Calculated properties

[r2SCAN+rVV10] CoFe4Si (space group P4/mmm, #123): density of states within about 0.2 eV of the Fermi level = 0.545 states/eV per atom, spin polarisation near the Fermi level = -38.21 %, largest spin moment on one atom = 2.969 μB
[BEEF-vdW] Cu4IrNi (space group P4/mmm, #123), (101) facet, 10.1 Å thick layer: density of states within about 0.2 eV of the Fermi level = 0.846 states/eV per atom
[LDA+SOC] CoMnSiV (space group F-43m, #216), (110) facet, 4.0 Å thick layer: density of states within about 0.2 eV of the Fermi level = 0.976 states/eV per atom, largest spin moment on one atom = 0.205 μB, largest orbital moment on one atom, in size = 0.003 μB
[r2SCAN] RhRuTiZn, (110)-oriented slab, about 9 Å thick, with iridium in place of the outermost rhodium: density of states within about 0.2 eV of the Fermi level = 0.635 states/eV per atom
[r2SCAN] BiTeY2 (space group R-3m, #166), (11-20) facet, 4.4 Å thick layer (remark: doubtful): density of states within about 0.2 eV of the Fermi level = 0.728 states/eV per atom
[r2SCAN] Mg2Ir3Sb (space group P-3m1), (10-10) surface, 11.5 Å film: density of states within about 0.2 eV of the Fermi level = 0.352 states/eV per atom
[MS1] CuGe2La2Ni (space group P-6m2, #187): density of states within about 0.2 eV of the Fermi level = 0.516 states/eV per atom
[PBEsol] BaGePd (space group P2_13, #198), (001) facet, 6.7 Å thick layer: density of states within about 0.2 eV of the Fermi level = 0.544 states/eV per atom
[LDA] Sb2SnTi6 (space group P-62m, #189), (10-10) facet, 12.4 Å thick layer: density of states within about 0.2 eV of the Fermi level = 1.270 states/eV per atom
[r2SCAN] Al5Co2Ni2Pt, (101)-oriented slab, about 8 Å thick, orientation given in the ordered crystal's axes, with silicon in place of the outermost aluminum: density of states within about 0.2 eV of the Fermi level = 0.428 states/eV per atom, spin polarisation near the Fermi level = 20.36 %, largest spin moment on one atom = 1.791 μB
[HSE06] HfMgPtZn (space group F-43m, #216): density of states within about 0.2 eV of the Fermi level = 0.370 states/eV per atom, mean Fermi velocity = 4.880 10⁵ m/s
[BEEF-vdW] Hf2CuGe (space group P21/m): density of states within about 0.2 eV of the Fermi level = 0.788 states/eV per atom
[WC] La6Co2N (space group C2/m): density of states within about 0.2 eV of the Fermi level = 1.038 states/eV per atom
[HSE06] BPt, (11-20)-oriented slab, about 9 Å thick, with palladium in place of the outermost platinum (remark: doubtful): density of states within about 0.2 eV of the Fermi level = 0.154 states/eV per atom
[r2SCAN] GaRu2V2 (space group Cmcm, #63): density of states within about 0.2 eV of the Fermi level = 0.440 states/eV per atom
[PBEsol] NZnZr2 (space group R-3m, #166), (11-20) facet, 6.5 Å thick layer: density of states within about 0.2 eV of the Fermi level = 0.748 states/eV per atom